Simulation summary

Within r2SCAN, the (312) surface of Ho2Pt (I4/mcm) (another cut) is found to have an electron work function of 3.07 eV.
Cs3LuAs2 (Ibam) was studied in r2SCAN, where its formation energy per atom equals -0.86 eV per atom.
In the lab, MgB7 (Imma) shows a density of 2.59 g/cm³ (MgAlB14 type, powder). Within r2SCAN, magnesium heptaboride (Imma) is found to have a crystallographic density Dx of 2.64 g/cm^3, a ΔE vs. competing phases of -30 meV atom⁻¹ and a cohesive energy per atom of 5.79 eV per atom.
Within r2SCAN, a (1 0 0)-oriented Sr4Ti4O11 surface (Amm2) is found to have a r2SCAN molecular adsorption energy of CH4 of -0.21 eV.